Calculated properties

Q: What does r2SCAN+rVV10 give for NO(ads) on a-SiO2, OH site density 4.1 /nm² (intact molecule, surface coverage 0.69 nm^-2) (remark: one small patch, and a learned potential made the glass; the surface is metastable, as it has a lower form)?
A: The adsorbate net charge from Bader analysis is 0.02 e, the vacuum level shift upon adsorption is 0.02 eV and the modulus of the adsorbate's Hirshfeld-projected spin magnetic moment is 0.96 Bohr magnetons.